formula  symmetry  system  functional  density of states within about 0.2 eV of the Fermi level [states/eV per atom]
zirconium zinc antimonide (ZrZn2Sb)  I-4m2, #119  (1 0 0) facet, 7.9 Å film  DFT-r2SCAN  0.515
Ca-Mg compound Ca3Mg4  P63/m, #176  (0001) facet, 13.6 Å film  rMS-RPBEl  0.777